[r2SCANh] La4Si2O7Te3 (space group I41/amd): volume = 18.9 Å³/atom